| Crystal | Space group | Case | Theory | Remark | Result |
|---|---|---|---|---|---|
| SrIr2Zn | R-3m, no. 166 | - | HSEsol | - | density of states N(E) averaged over approximately EF ± 0.4 eV 0.484 states/eV per atom |
| cotunnite HfO2 | Pnma, no. 62 | manganese-on-hafnium substitution, 1 out of 8 | r²SCAN-L | doubtful: it includes the strain energy of another functional's geometry | substitution energy 6.3 eV |
| Sc3SbSe2 | C2/c, no. 15 | tellurium-on-selenium substitution (site 1 of 2), 1 out of 12 | HSE06 | - | substitution energy 0.9 eV |
| Ir2In3 | - | thin film exposing the (0001) face, about 11 Å thick, with zinc in place of the outermost indium | v2-sregTM | - | work function 4.4 eV |
| ordered ScTa0.75Nb0.25O4 | C2, no. 5 | - | PBEsol | - | energy at which optical absorption first reaches 10 per micrometre 3.965 eV; R at 589 nm 18.02 %; index of refraction n for 589 nm light 2.476; extinction coefficient κ (λ = 589 nm) 0.000; index of refraction n for 193 nm light 1.954; extinction coefficient κ (λ = 193 nm) 1.681 |
| ordered In0.5Ga0.5P0.25As0.75 | P-4m2, no. 115 | - | TPSS | - | calculated largest eigenvalue gap in the neighborhood of the Fermi level 0.264 eV; calculated occupied-unoccupied gap 0.264 eV |
| YSc3Te8 | C2, no. 5 | - | optPBE-vdW | - | density of states N(E) averaged over approximately EF ± 0.4 eV 0.375 states/eV per atom |
| Sn3Sb2As(1 0 0) slab | I4/mmm, no. 139 | 8.5 Å slab | HSE12 | doubtful: it includes the strain energy of another functional's geometry | surface energy σ 0.3 J/m2 |
| ordered Ag2HgSnSe3.5S0.5 | Pm, no. 6 | - | LDA | doubtful: it includes the strain energy of another functional's geometry | ΔHf -0.1 eV per atom |
| Nb3Au2(1 1 0) slab | I4/mmm, no. 139 | 9.5 Å slab | PBEsol | - | calculated energy band gap 0.0 eV |
| AuIn8Bi2 | - | thin film exposing the (100) face, slab thickness of about 8 Å, indexed in the ordered cell, In atoms nearest the surface replaced with Sn | PBEsol | - | work function 4.2 eV |
| AuAlS2(1 0 1) slab | P42/m, no. 84 | 16.7 Å slab | MACE-MPA-0 (machine-learned potential) | - | surface energy σ 0.3 J/m2 |
| Au3Ag2Bi3 | P63/mcm, no. 193 | indium-on-silver substitution, 1 out of 8 | r²SCAN-L | doubtful: it includes the strain energy of another functional's geometry | substitution energy -0.1 eV |
| Au4Al3(1 1 0) slab | I4/mmm, no. 139 | 4.9 Å slab | HSE06 | - | density of states N(E) averaged over approximately EF ± 0.2 eV 0.279 states/eV per atom |
| AlTiTaO6(1 0 0) slab | P42nm, no. 102 | 4.6 Å slab | r2SCAN | - | calculated energy band gap 3.7 eV |
| Nb6MoCr(1 0 0) slab | I4/mmm, no. 139 | 6.8 Å slab | PBEsol | doubtful: the cells may be in different spin or electronic states, so their differences needn't come from the stated change | nearest-neighbor distance averaged over all atoms 2.698 Å; slab thickness d between the centres of the outermost atoms 4.547 Å; closest atom–atom distance 2.593 Å |
| ordered AlP0.5As0.25Sb0.25(11-20) slab | P3m1, no. 156 | 4.0 Å slab | BEEF-vdW | - | calculated energy band gap 2.0 eV |
| NaLiZnSe2 | C2/m | - | AM05 | - | average electron effective mass 0.19 mₑ |
| Pd8AuIn2(0 0 1) slab | C2/m, no. 12 | 12.1 Å slab | HISS | - | work function 4.5 eV |
| FeCoSb4 | P2/m | (110) surface, 11.2 Å film | PBEsol | - | surface energy σ 1.0 J/m2 |
| ordered Sn0.75Ge0.25S0.25Se1.75 | Cm, no. 8 | 2D slab, 1 layer thick | r²SCAN+D3(BJ) | - | hole eff. mass (directional harmonic avg.) 0.362 mₑ |
| N2S3Cl2 | P21, no. 4 | 2D slab, 3L | r²SCAN+D3(BJ) | - | calculated minimum direct band gap 1.421 eV |
| alpha-cristobalite GeO2 | P41212 | Fe substituting for Ge, 1 in 8 | PBEsol | - | substitution energy 2.6 eV |
| Cu2AsCl(11-20) slab | P3m1, no. 156 | 8.3 Å slab | r2SCAN | - | nearest-neighbor distance averaged over all atoms 2.248 Å; slab thickness d between the centres of the outermost atoms 8.772 Å; closest atom–atom distance 2.170 Å |
| RbLiZnO2(1 0 0) slab | I-4m2, no. 119 | 3.5 Å slab | HSE06 | - | surface energy σ 0.5 J/m2 |
| HfGeSiN4 | Cm, no. 8 | - | HSE06 | - | calculated largest eigenvalue gap in the neighborhood of the Fermi level 3.078 eV; calculated occupied-unoccupied gap 3.078 eV |
| Ca3Pd8Au | Cm, no. 8 | neutral vacancy on the palladium sublattice (site 1 of 4), supercell of 36 atoms | MS-PBEl | - | density of states N(E) averaged over approximately EF ± 0.4 eV 0.573 states/eV per atom |
| triclinic BiTaO4 | - | cerium-on-tantalum substitution (site 1 of 2), 1 out of 4 | r2SCAN | - | net μ_spin per cell 1 μ_B; largest on-site spin moment 0.204 μ_B |
| W2MoSi5C8 | R3m | - | rSCAN | - | density of states N(E) averaged over approximately EF ± 0.4 eV 0.312 states/eV per atom |
| Nb4ZnSnC2 | P-6m2, no. 187 | neutral tin on the niobium site (site 1 of 2), supercell of 32 atoms | r2SCAN | - | mean outward relaxation of the nearest neighbours around the defect 0.078 Å; maximum atomic displacement in the host lattice 0.130 Å |
| TeP2O6ClF | P3, no. 143 | - | SevenNet-0+D3(BJ) (machine-learned potential) | - | ΔHf -1.8 eV per atom |
| Y4PdAg2Ga(10-10) slab | R-3m, no. 166 | 5.8 Å slab | HSE06 | - | calculated energy band gap 0.0 eV |